r2SCAN+rVV10 predicts that pentakis(dimethylamido)tantalum adsorbed on amorphous HfO2 with 6.7 OH per 100 Å² of surface (supercell area of 1.19 nm²) (remark: a lower, reacted state exists; one patch of a glass that a learned potential made) has a closest approach of the molecule's Ta to any surface O atom of 2.27 Å, a closest approach of the molecule's N to any surface H atom of 1.62 Å, a percentage elongation of the most stretched Ta-N bond of the adsorbate of 6 % and a Bader net charge of the adsorbate of 0.04 e.